formula & symmetry & theory & remark & formation energy [eV per atom] & expt. \\
\hline
SrBi$_2$HfO$_6$ & R3 & SCAN & - & -2.4 & - \\
NbOCl$_2$ & C2/m & LDA & doubtful: it includes the strain energy of another functional's geometry & -2.2 & NbOCl2 (C2): formation enthalpy -185.1 kcal/mol (298 K) \\